According to rev-vdW-DF2, IrH(PF3)4 on NH/Ir(111) at a precoverage of 5.6 NH/nm² (1.61 nm² cell) (remark: the layer has a lower arrangement that the search missed; the search may have missed a lower arrangement of the layer) has a longest Ir-P bond length within the adsorbate of 2.26 Å, a longest F-P bond length within the adsorbate of 1.58 Å and a Ir-H bond length within the adsorbate of 1.65 Å.